DFT results

1. monoclinic (P21/c) ZrO2 with Sc on 3.12% of the cation sites and H on 1.56% of the anion sites, stress-free, one quasi-random Zr31ScO63H cell: HSE06 hybrid DFT (remark: not checked against measurements) calculated VBM–CBM gap (counting any defect levels) 5.3 eV
2. zinc blende ZnO co-doped with 8.33% Li and 8.33% B on the cation sites, cell and ions relaxed to zero stress, single Zn₄₀Li₄B₄O₄₈ SQS cell: DFT (PBEsol) (remark: the same calculation in HSE06 missed its lab check) calculated VBM–CBM gap (counting any defect levels) 1.1 eV
3. (Ba, Ta) co-doped monoclinic HfO₂ (P21/c) with 3.12% Ba and 6.25% Ta on the cation sites, cell and ions relaxed to zero stress, single Hf₂₉Ta₂BaO₆₄ SQS cell: HSE06 on r²SCAN+rVV10 geometries (remark: not checked against measurements) calculated VBM–CBM gap (counting any defect levels) 5.0 eV
4. (La, P) co-doped monoclinic Hf₀.₅Zr₀.₅O₂ (P21/c) with 6.25% La and 6.25% P on the cation sites, cell and ions relaxed to zero stress, single Hf₁₄Zr₁₄La₂P₂O₆₄ SQS cell: HSE06 on r²SCAN+rVV10 geometries (remark: not checked against measurements) calculated VBM–CBM gap (counting any defect levels) 5.2 eV
5. rock-salt MgO with 2 Ge for Mg and 2 Mg vacancies per 16 formula units, most stable of the configurations tested, unstressed P4mm structure: DD-PBE0 on r²SCAN+rVV10 geometries (remark: not checked against measurements) calculated VBM–CBM gap 6.2 eV
6. polar orthorhombic (Pca21) Hf0.5Zr0.5O2 with Tm on 6.25% of the cation sites and compensating vacancies on 1.56% of the O sites, stress-free, one quasi-random Hf15Zr15Tm2O63 cell: HSE06 on r²SCAN+rVV10 geometries (remark: not checked against measurements; 4f levels left out) calculated VBM–CBM gap (counting any defect levels) 4.9 eV
7. GaSe multilayer of 4 layers with stacking sequence AbbA, BccB, CbbC, BaaB, bottom-up stacking notation, uppercase anions: rev-vdW-DF2 (remark: not checked against measurements) calculated VBM–CBM gap 1.0 eV
8. cubic rocksalt (B1) ZnO with lithium and aluminum substituting 25% and 25% of the cations, respectively, cell and ions relaxed to zero stress, single Zn₂₄Li₁₂Al₁₂O₄₈ SQS cell: HSE06 on r²SCAN+rVV10 geometries (remark: this method missed its lab check) calculated VBM–CBM gap (counting any defect levels) 4.2 eV
9. polar orthorhombic (Pca21) ZrO2 with C on 1.56% of the anion sites and compensating vacancies on 1.56% of the O sites, stress-free, Zr32CO62 cell, uniform polarization reversal with oxygen crossing the cation planes, through Pbcm: HSE06 on r²SCAN+rVV10 geometries calculated VBM–CBM gap (at the transition state) 2.6 eV
10. (Al, V)-codoped t-ZrO₂ (P42/nmc) with dopants on 3.12% and 3.12% of cation sites, respectively, cell and ions relaxed to zero stress, single Zr₃₀AlVO₆₄ SQS cell: DFT (PBEsol) (remark: not checked against measurements) calculated VBM–CBM gap (counting any defect levels) 2.5 eV
11. zinc blende BeO with Mg on 4.17% of the cation sites, stress-free, one quasi-random Be46Mg2O48 cell: DFT-LDA (remark: the same calculation in HSE06 missed its lab check) calculated VBM–CBM gap (counting any defect levels) 6.7 eV
12. Al,W:HfO₂, orthorhombic Pbcn, 6.25% Al + 3.12% W on cation sites, cell and ions relaxed to zero stress, single Hf₂₉Al₂WO₆₄ SQS cell: HSE06 on r²SCAN+rVV10 geometries (remark: not checked against measurements) calculated VBM–CBM gap (counting any defect levels) 4.3 eV
13. 6-layer WSe₂ with AbA BcB CaC AbA CaC AbA stacking, bottom-up stacking notation, uppercase anions: HSE06 on r²SCAN+rVV10 geometries (remark: not checked against measurements) calculated VBM–CBM gap 1.6 eV
14. Al-doped monoclinic Hf₀.₇₅Zr₀.₂₅O₂ (P21/c) with Al on 6.25% of cation sites and charge-compensating vacancies on 1.56% of O sites, cell and ions relaxed to zero stress, single Hf₂₃Zr₇Al₂O₆₃ SQS cell: DFT-LDA (remark: not checked against measurements) calculated VBM–CBM gap (counting any defect levels) 3.8 eV
15. zinc blende AlN with Mg on 25% of the cation sites and W on 8.33% of the cation sites, stress-free, one quasi-random Al32Mg12W4N48 cell: DFT (PBEsol) (remark: the same calculation in HSE06 missed its lab check) calculated VBM–CBM gap (counting any defect levels) 1.2 eV
16. tetragonal (P42/nmc) ZrO2 with Ce on 6.25% of the cation sites, clamped to the polar phase's (001) plane at +2% biaxial strain, in its own lowest orientation, one quasi-random Zr30Ce2O64 cell: HSE06 on r²SCAN+rVV10 geometries (remark: not checked against measurements; the tetragonal cell is distorted, and is tetragonal only on average) calculated VBM–CBM gap (counting any defect levels) 4.2 eV
17. anatase TiO₂ supercell of 16 formula units with 2 La and 1 W substituting for Ti, most stable configuration found, fully relaxed cell, P1 symmetry: HSE06 on r²SCAN+rVV10 geometries (remark: not checked against measurements) calculated VBM–CBM gap 3.5 eV
18. cubic (B1) ZnO with 8.33% Li on the cation sublattice and 4.17% compensating vacancies on the O sublattice, cell and ions relaxed to zero stress, single Zn₄₄Li₄O₄₆ SQS cell: HSE06 on r²SCAN+rVV10 geometries (remark: this method missed its lab check) calculated VBM–CBM gap (counting any defect levels) 2.4 eV
19. slab model of the orthorhombic Pca21 Hf₀.₅Zr₀.₅O₂ (001) surface (free-standing, 6 cation layers), 1 O removed per 26 Å² on each side and 2 Cl added for each one removed, polar axis along [001], Hf and Zr on alternating planes, faces identified by the as-cut polarization: one-shot HSE06 on r²SCAN+rVV10 orbitals and geometries (remark: not checked against measurements; the film left that phase as it relaxed, and what it became depends on the search; the k-mesh can miss a band edge) calculated VBM–CBM gap (counting any surface states) 4.9 eV
20. (Be, Sn) co-doped layered hexagonal AlN with 16.7% Be and 16.7% Sn on the cation sites, layers held flat, cell and ions relaxed to zero stress, single Al₃₂Be₈Sn₈N₄₈ SQS cell: DFT (PBEsol) (remark: the same calculation in HSE06 missed its lab check) calculated VBM–CBM gap (counting any defect levels) 0.9 eV
21. tetragonal (P42/nmc) Hf0.5Zr0.5O2 with Ti on 12.5% of the cation sites, clamped to the polar phase's (111) plane at -2% biaxial strain, in its own lowest orientation, one quasi-random Hf14Zr14Ti4O64 cell: HSE06 on r²SCAN+rVV10 geometries (remark: not checked against measurements; the tetragonal cell is distorted, and is tetragonal only on average) calculated VBM–CBM gap (counting any defect levels) 4.9 eV
22. rock salt AlN with Be on 16.7% of the cation sites and Ti on 16.7% of the cation sites, stress-free, one quasi-random Al32Be8Ti8N48 cell: HSE06 on r²SCAN+rVV10 geometries (remark: this method missed its lab check) calculated VBM–CBM gap (counting any defect levels) 2.2 eV
23. rock-salt CaO with 4 Be for Ca in 16 formula units, one quasi-random cell, stress-free, space group P1: HSE06 on r²SCAN+rVV10 geometries (remark: not checked against measurements) calculated VBM–CBM gap 5.7 eV
24. polar orthorhombic (Pca21) Hf0.5Zr0.5O2 with Sr on 6.25% of the cation sites and compensating vacancies on 3.12% of the O sites, (001) film at -2% biaxial strain, one quasi-random Hf15Zr15Sr2O62 cell: HSE06 on r²SCAN+rVV10 geometries (remark: not checked against measurements) calculated VBM–CBM gap (counting any defect levels) 5.2 eV
25. tetragonal (P42/nmc) ZrO2 with Pr on 18.8% of the cation sites and compensating vacancies on 4.69% of the O sites, stress-free, one quasi-random Zr26Pr6O61 cell: HSE06 on r²SCAN+rVV10 geometries (remark: not checked against measurements; the tetragonal cell is distorted, and is tetragonal only on average; nearer to cubic than to tetragonal; 4f levels left out) calculated VBM–CBM gap (counting any defect levels) 5.2 eV
26. (Mg, Zr)-codoped w-AlN with Mg on 16.7% and Zr on 16.7% of cation sites, film orientation (0001), biaxial strain -1%, one Al₃₂Mg₈Zr₈N₄₈ SQS, switching path: uniform, via layered hexagonal: HSE06 on r²SCAN+rVV10 geometries calculated VBM–CBM gap (at the transition state) 1.7 eV
27. zinc blende AlN with C on 2.08% of the anion sites and O on 2.08% of the anion sites, fully relaxed Al₄₈CN₄₆O supercell: HSE06 on r²SCAN+rVV10 geometries (remark: this method missed its lab check) calculated VBM–CBM gap (counting any defect levels) 3.5 eV
28. polar orthorhombic HfO₂ (No. 29) with 3.12% of the anions replaced by N and 1.56% of the O sites vacant to balance charge, (111) film, 0% biaxial, Hf₃₂O₆₁N₂ cell, coherent reversal (tetragonal pathway): HSE06 on r²SCAN+rVV10 geometries calculated VBM–CBM gap (at the transition state) 5.1 eV
29. a bilayer of GaSe-type GaInS2 (S-Ga-In-S from the bottom) on ZrS2 in AbC BccB stacking, sites lettered from the bottom, anions in capitals, strained to a common lattice: HSE06 on r²SCAN+rVV10 geometries (remark: not checked against measurements) calculated VBM–CBM gap 1.6 eV
30. anatase TiO₂ supercell of 16 formula units with 3 Sb and 1 Li substituting for Ti, most stable configuration found, fully relaxed cell, C2 symmetry: DD-PBE0 on r²SCAN+rVV10 geometries (remark: not checked against measurements) calculated VBM–CBM gap 4.3 eV
31. (Na, Al)-codoped w-ZnO with Na on 8.33% and Al on 8.33% of cation sites, cell and ions relaxed to zero stress, single Zn₄₀Na₄Al₄O₄₈ SQS cell: DFT (PBEsol) (remark: the same calculation in HSE06 missed its lab check) calculated VBM–CBM gap (counting any defect levels) 0.7 eV
32. polar orthorhombic (Pca21) HfO2 with Sr on 3.12% of the cation sites and Mo on 3.12% of the cation sites, stress-free, one quasi-random Hf30SrMoO64 cell: r2SCAN meta-GGA (remark: not checked against measurements) calculated VBM–CBM gap (counting any defect levels) 2.1 eV